DFT results

At the the study of doping limits (r2SCAN, against HSE06's band edges) level, CuGe2N3 [Cmc21] shows a p-type doping limit above the VBM of -0.12 eV and an n-type pinning energy below the CBM of 0.24 eV.
At the DFT-r2SCAN level, Co15RuAl15B [Cm] shows an E$_{f}$ of -0.5 eV/atom.
According to DFT-r2SCAN, trigonal CN$_{2}$Ta$_{6}$(0001) [#162] has a surface energy σ of 2.9 J/m².
According to DFT-r2SCAN, hexagonal C$_{2}$Ta$_{2}$TiZn [#194] has a bulk modulus K of 198 GPa.
According to HSE06, as a correction to r2SCAN, orthorhombic calcium metatantalate(010) [#60] (against: InP) (remark: about 0.6 eV less on a face of like energy) has an ionization energy (HSE06) of 8.80 eV and an EA (HSE06) of 2.78 eV.
According to r2SCAN, from the Fermi surface, orthorhombic Al$_{8}$TaTi$_{3}$ [#44] has a mean intraband plasma frequency of 3.38 eV.
According to DFT-r2SCAN, the (01-13) surface of RbZr2S3 [P-3m1] has a surface energy σ of 0.5 J/m².
According to DFT-r2SCAN, triclinic Cu$_{3}$Pd$_{10}$Sn$_{13}$Zr$_{13}$ [#1] has a magnetization M of 0.0 Bohr magnetons per atom.
According to r2SCAN+rVV10, In2Ta3S6 [R32] has a volumetric mass density of 6.78 g cm⁻³, an E$_{compound}$ − E$_{competing}$ phases of 9 meV/atom, a cohesion energy of 5.47 eV/atom and an electronic density of states at the Fermi level N(E$_{F}$) of 0.24 per eV per atom.
At the r2SCAN+U level, tetragonal O$_{20}$PdTi$_{9}$ [#82] shows a magnetization M of 0.0 Bohr magnetons per atom.
According to DFT-r2SCAN, monoclinic CaLa$_{2}$O$_{6}$Pd [#14] has a magnetization M of 0.0 Bohr magnetons per atom.
At the DFT-r2SCAN level, Ni2CuSi [Fm-3m] shows an E$_{f}$ of -0.3 eV/atom.
At the r2SCAN+U level, the (001) surface of CaV3O4 [Pmma] (on: cation) shows an adsorption energy for CO bound to a cationic metal or metalloid centre of -1.29 eV.
According to DFT-r2SCAN, the (211) surface of orthorhombic-I HfO2 [Pbca] has an ionization potential of 7.0 eV.
At the DFT-r2SCAN level, PrCoSn2 [P21/m] (remark: 4f moments left out) shows a max. atomic moment of 1.23 μ_B, a μ_0M_s of 0.00 T, a magnitude of the spin polarisation of the Fermi-level density of states of 0.00 % and an E(lowest non-FM order) − E(FM) of -76 meV per magnetic atom.
According to DFT-r2SCAN, Ni4Zn2AlGe [I4/mmm] has a magnetization M of 0.0 Bohr magnetons per atom.
According to DFT-HSE06, hexagonal MgO$_{6}$Zn$_{5}$ [#185] has a theoretical E$_{gap}$ of 2.9 eV.
According to r2SCAN+rVV10, tetragonal silver bismuth sulphide(103) [#123] has a surface energy σ of 0.4 J/m².
According to DFT-r2SCAN, orthorhombic FeLaSi$_{2}$ [#63] has a max. atomic moment of 2.28 μ_B, a μ_0M_s of 0.00 T, a magnitude of the spin polarisation of the Fermi-level density of states of 0.00 % and an E(lowest non-FM order) − E(FM) of -22 meV per magnetic atom.
At the r2SCAN+rVV10 level, the (201) surface of (CO2)(SO2F2) [P42cm] shows a surface energy σ of 0.1 J/m².
At the DFT-r2SCAN level, tetragonal Ba$_{2}$Cu$_{4}$P$_{5}$Ru$_{2}$ [#107] shows a magnetization M of 0.0 Bohr magnetons per atom.
According to r2SCAN+rVV10, KMgNaSe4Sn [No. 15] has a shear modulus μ of 11 GPa and an elastic modulus of 28 GPa.
At the r2SCAN+rVV10 level, triclinic BC$_{18}$F$_{15}$O$_{2}$ [#2] shows an E$_{f}$ of -0.9 eV/atom.
At the DFT-HSE06 level, orthorhombic AlCuLiRbS$_{5}$Sn [#17] shows a cell volume per atom of 23 Å3/atom.
According to DFT-r2SCAN, cubic B$_{6}$Mo$_{3}$Ni$_{20}$ [#225] has a magnetization M of 0.0 Bohr magnetons per atom.
According to DFT-r2SCAN, monoclinic S$_{7}$Ta$_{12}$ [#13] has a shear modulus μ of 71 GPa and an elastic modulus of 179 GPa.
According to DFT-r2SCAN, tetragonal Cu$_{2}$MgY$_{2}$ [#127] has a bulk modulus K of 65 GPa.
At the DD-r2SCANH with spin-orbit coupling level, monoclinic GaGeO$_{6}$SrY [#7] shows a theoretical E$_{gap}$ of 5.8 eV.
At the r2SCAN+rVV10 level, tetragonal BaLa$_{2}$Sr$_{2}$Te$_{6}$Th [#115] shows a cell volume per atom of 35 Å3/atom.
According to r2SCAN+rVV10, rhombohedral CaHORhTe$_{2}$ [#160] has a bulk modulus K of 55 GPa.
At the DFT-PBEsol level, tetragonal BaGa$_{2}$N$_{4}$Zn$_{2}$ [#84] shows an area-averaged γ of the equilibrium crystal shape (ECS) of 1.01 J/m², an area fraction of the dominant facet family in the Wulff shape of 36 %, a degree of flatness of the equilibrium particle shape of 1, an elongation of the equilibrium crystal shape of 1.38, a degree of sphericity of the equilibrium crystal habit of 0.92 and an E$_{form}$ (5 nm NP) of -0.321 eV/atom.
At the RPBE level, triclinic IrMo$_{2}$Nb$_{3}$Te$_{8}$(001) [#1] (slab: large) shows an E$_{ads}$(H) from RPBE of -0.25 eV, an E$_{ads}$(S) from RPBE of -0.95 eV and a difference in energy of adsorption (H minus S) at the GGA-RPBE level of 0.70 eV.